Calculated properties

B2 YMg in Pm-3m / r²SCAN / net magnetic moment μ: 0.0 μ_B/atom
Al4Nb in #129 / r²SCAN / enthalpy of formation: -0.4 eV per atom
BePtLu in #194 / r²SCAN / enthalpy of formation: -0.9 eV per atom
FeB3O6 in #176 / r²SCAN+U / maximum local moment m_max: 4.05 μB / net magnetization: 0.00 T / magnetic energy difference ΔE = E_other − EFM (lowest-energy other order): -0.5 meV per magnetic atom
MnNiAc2O6 in #148, transition: Curie / r²SCAN+U fit to orders, Monte Carlo / Curie temperature from energy mapping: 332 K
SrZn2P2 in P-3m1 / r²SCAN+rVV10 / enthalpy of formation: -0.8 eV per atom
Sn2GaCo3 in #191 / r²SCAN, by a search for non-collinear orders / net magnetic moment (non-collinear calculation): 0.00 μB per formula unit
FeTaAs in #62 / GGA-PBE / theoretical density: 12.35 g/cm3 / formation energy with respect to competing phases: -24 meV atom⁻¹ / atomisation energy per atom: 5.73 eV per atom / density of states at the Fermi energy: 0.30 per eV per atom
TiMnLiBr6 in #149 / r²SCANh / energy gap at the r²SCANh level: 1.86 eV / difference between the direct and fundamental band gaps (r2SCANh): 0.00 eV
BiLi3O4 in #13 / GGA-PBE / volume per atom: 11 Å³ per atom
Ir7Ta in #123 / r²SCAN / shear modulus: 222 GPa / E-modulus: 553 GPa
NiFe2TcO6 in R32, transition: Curie / r²SCAN+U fit to orders / Curie-Weiss temperature from energy mapping: -976 K